Simulation summary

compound  space group  case  functional  remark  result
bare β-Si3N4(0001)  -  surface N atom (bonded to 2 Si, and to Hf of the adsorbate; 0.3 Å below the adsorbate-free surface's top heavy atom) beside the adsorbed product of the step Hf(NEtMe)4 → Hf(NEtMe)3* + NEtMe*, coverage 0.67 per nm²  PBEsol ΔSCF on r2SCAN+rVV10 geometries  its lab check passed, but had no case like this; the surface is metastable, as it has a lower form; the product may have lower forms  N 1s BE (vs. E_vac of the adsorbate-free surface, one-point calibration to experiment) 403.10 eV; ΔBE(N 1s) vs. the substrate peak 0.28 eV
In-Ga-Zn oxide (amorphous, 4:2:3 metal atomic ratio)  -  In atom (bonded to 5 O; 3.93 Å from the defect) at an O vacancy holding one H (charge -1; as H on metal; the missing O was bonded to 1 In, 1 Ga and 1 Zn; nearest metals Ga at 1.4 Å, In at 1.8 Å, Zn at 2.2 Å, In at 3.2 Å and Zn at 3.3 Å)  HSE06 on r2SCAN geometries  such values missed their lab check, which had only other elements; a learned potential made the glass; it may ionize in a larger cell; metals trap two of the electrons, and in HSE06 such forms are almost never as stable as charge +1  ¹¹⁵In quadrupolar coupling constant C_Q -261 MHz
InGaZnO4 (amorphous, quench rate = 270 K/ps)  -  Zn atom (bonded to 4 O at 1.93 to 2.04 Å), sample 2, generated by quenching, no defect introduced  HSE06 on r2SCAN geometries  such values missed their lab check; a learned potential made the glass  electric quadrupole interaction constant C_Q(⁶⁷Zn) -23.0 MHz
H2O2 on AlN(0001) with 75% of top Al sites capped by NH2 and 25% by NH3  -  1.00 intact molecules per nm²  r2SCAN+rVV10  the slab has an unscreened polarization field  deformation energy of the surface 0.09 eV; E(adsorbate in adsorbed geometry) − E(relaxed free adsorbate) 0.03 eV; ΔE_int of the deformed adsorbate and slab -0.63 eV; Ec^nl contribution to E_ads -0.13 eV; ΔZPE of adsorption 0.05 eV; highest-frequency harmonic mode of the adsorbate 3758 1/cm
freestanding (010)-oriented Hf0.5Zr0.5O2 thin film 6 cation layers thick, cut from the ferroelectric orthorhombic Pca2_1 phase  -  polar axis along c, alternating Hf and Zr planes, 4 H2O adsorbed per 27 Å² surface cell on each side  one-shot HSE06 on r2SCAN+rVV10 orbitals and geometries  not checked against measurements; some molecules are loosely bound and turn easily; sensitive to the arrangement of H  ionization energy shift with respect to the bare film (referenced to the bulk band edge, average of both faces) 0.04 eV
gallium sesquioxide  #12  β-Ga2O3 structure, b < c < a, β = 104°, uniaxial tensile stress along [001]  r2SCAN  -  true tensile stress at 1% strain 2.28 GPa; true tensile stress at 2.5% strain 5.88 GPa; true tensile stress at 5% strain 11.0 GPa; true tensile stress at 6.2% strain 13.2 GPa; true tensile stress at 7.5% strain 14.9 GPa; true tensile stress at 7.8% strain 15.0 GPa
In-Ga-O in the amorphous phase (In:Ga at. ratio 1:2)  -  O atom (bonded to 2 In and 2 Ga; 3.31 Å from the defect) at interstitial H (charge -1; as a hydroxyl; nearest metals Ga at 2.3 Å, Ga at 2.5 Å, In at 2.7 Å, Ga at 2.9 Å and In at 3.1 Å)  LAK on r2SCAN geometries  such values missed their lab check; a learned potential made the glass; metals trap two of the electrons, and in HSE06 such forms are almost never as stable as charge +1  ¹⁷O quadrupolar coupling constant C_Q -2.92 MHz
ZnF2 (bulk)  P42/mnm  etch reaction ZnF2(s) + CH4(g) → ZnF(CH3)(g) + HF(g)  r2SCAN+rVV10  -  overall reaction energy per atom removed 3.47 eV